cesium iron molybdenum oxide (CsFeMo2O8) (space group P-3, #147), neutral iron-on-molybdenum antisite defect (Fe_Mo), 36-atom host supercell by r2SCAN meta-GGA (remark: not the ground state) => M_tot per cell 17 μ_B, maximum spin magnetic moment on a single atom 4.026 μ_B
KTaN2 (space group I-42d), neutral K vacancy, 32-atom cell by r2SCAN+D3(BJ)-ATM (remark: doubtful: the moment doesn't fit the electron count, so bands are partly filled on this k-mesh) => M_tot per cell 0.852 μ_B, maximum spin magnetic moment on a single atom 0.059 μ_B
CuSiO3 (space group Pmma, #51), cadmium substituting for copper (Cd_Cu), 1-in-8 replacement by r2SCAN meta-GGA (remark: not the ground state) => M_tot per cell 7 μ_B, maximum spin magnetic moment on a single atom 0.700 μ_B
La2FeCoO6 (space group R-3), Ge substituting for Co, 1 in 4 by r2SCAN+rVV10 => M_tot per cell 19 μ_B, maximum spin magnetic moment on a single atom 3.833 μ_B
orthorhombic CuGeO3 (space group Pmma), Sb substituting for Ge, 25% Sb by PBEsol+SOC (remark: not the ground state) => M_tot per cell 1.038 μ_B, maximum spin magnetic moment on a single atom 0.177 μ_B, magnitude of the largest atomic orbital magnetic moment 0.019 μ_B
zincblende InSb, neutral antimony vacancy defect (Vac_Sb), 32-atom host supercell by DFT (PBEsol) (remark: doubtful) => M_tot per cell 0.007 μ_B, maximum spin magnetic moment on a single atom 0.000 μ_B
manganese bismuth niobium oxide (MnBiNbO5) (space group P1, #1), cadmium substituting for bismuth (Cd_Bi), 1-in-4 replacement by WC => M_tot per cell 1 μ_B, maximum spin magnetic moment on a single atom 4.507 μ_B
sulphotsumoite (Bi3Te2S), silicon substituting for bismuth (Si_Bi) (next to 3 Bi), 1-in-18 replacement by rVV10 (remark: doubtful: the moment doesn't fit the electron count, so bands are partly filled on this k-mesh) => M_tot per cell 0.553 μ_B, maximum spin magnetic moment on a single atom 0.079 μ_B
TiMn2O6 (space group P-31m), neutral Mn vacancy, 27-atom cell by r2SCAN meta-GGA (remark: not the ground state) => M_tot per cell 11 μ_B, maximum spin magnetic moment on a single atom 2.540 μ_B
delafossite ScCuO2 (space group R-3m), As substituting for O, 12.5% As by optPBE-vdW => M_tot per cell 0.966 μ_B, maximum spin magnetic moment on a single atom 0.181 μ_B
lithium beryllium arsenide (LiBeAs) (space group P63mc, #186), neutral beryllium-on-lithium antisite defect (Be_Li), 72-atom host supercell by DFT (PBEsol) (remark: doubtful: the moment doesn't fit the electron count, so bands are partly filled on this k-mesh) => M_tot per cell 0.750 μ_B, maximum spin magnetic moment on a single atom 0.156 μ_B
stannite-type Cu2HgSnTe4, molybdenum substituting for mercury (Mo_Hg), 1-in-4 replacement by r2SCAN+D3(BJ)-ATM (remark: doubtful: the moment doesn't fit the electron count, so bands are partly filled on this k-mesh) => M_tot per cell 1.521 μ_B, maximum spin magnetic moment on a single atom 1.089 μ_B
W2Se3Te (space group Pmm2, #25), bismuth substituting for tellurium (Bi_Te), 1-in-4 replacement by mBJ => M_tot per cell 0.924 μ_B, maximum spin magnetic moment on a single atom 0.212 μ_B
Cd6S5Se (space group C222, #21), neutral cadmium vacancy defect (Vac_Cd) (next to 4 S), 24-atom host supercell by DFT (PBEsol) (remark: doubtful: the moment doesn't fit the electron count, so bands are partly filled on this k-mesh) => M_tot per cell 0.725 μ_B, maximum spin magnetic moment on a single atom 0.104 μ_B
cesium lithium zirconium selenide (Cs2Li2ZrSe4) (space group C222, #21), arsenic substituting for selenium (As_Se), 1-in-16 replacement by vdW-DF2 => M_tot per cell 1.002 μ_B, maximum spin magnetic moment on a single atom 0.289 μ_B
AgInTe2 (space group I-42d), Mn substituting for Ag, 1 in 8 by r2SCAN meta-GGA (remark: doubtful: the moment doesn't fit the electron count, so bands are partly filled on this k-mesh) => M_tot per cell 4.215 μ_B, maximum spin magnetic moment on a single atom 4.363 μ_B
Al2SSe2 (space group I41md, #109), chlorine substituting for sulfur (Cl_S), 1-in-6 replacement by TASK (remark: doubtful) => M_tot per cell 1.011 μ_B
yttrium indium zinc sulfide (YInZnS3) (space group Cmcm, #63), neutral zinc-on-indium antisite defect (Zn_In), 36-atom host supercell by r2SCAN+rVV10 => M_tot per cell 1 μ_B, maximum spin magnetic moment on a single atom 0.450 μ_B
Mg2TeCl2 (space group R-3m, #166), antimony substituting for tellurium (Sb_Te), 1-in-7 replacement by SCAN+rVV10 (remark: doubtful: the moment doesn't fit the electron count, so bands are partly filled on this k-mesh) => M_tot per cell 0.777 μ_B, maximum spin magnetic moment on a single atom 0.137 μ_B
cubic perovskite RbCdF3, silver substituting for cadmium (Ag_Cd), 1-in-7 replacement by WC => M_tot per cell 1 μ_B, maximum spin magnetic moment on a single atom 0.523 μ_B
magnesium cadmium oxide (MgCd2O3) (space group Cmc21, #36), silver substituting for cadmium (Ag_Cd), 1-in-12 replacement by DFT (PBEsol) => M_tot per cell 1 μ_B, maximum spin magnetic moment on a single atom 0.342 μ_B
Ru2Ge3 (space group P-4c2), Mo substituting for Ge (5-fold site), 8.33% Mo by MVS => M_tot per cell 2.005 μ_B, maximum spin magnetic moment on a single atom 1.267 μ_B
Na2NiFeF7 weberite, neutral krypton interstitial defect (Kr_i), 44-atom host supercell by DFT (PBEsol) (remark: not the ground state) => M_tot per cell 28 μ_B, maximum spin magnetic moment on a single atom 3.977 μ_B
cinnabar CdTe, tungsten substituting for cadmium (W_Cd), 1-in-12 replacement by WC (remark: doubtful: the moment doesn't fit the electron count, so bands are partly filled on this k-mesh) => M_tot per cell 2.111 μ_B, maximum spin magnetic moment on a single atom 1.558 μ_B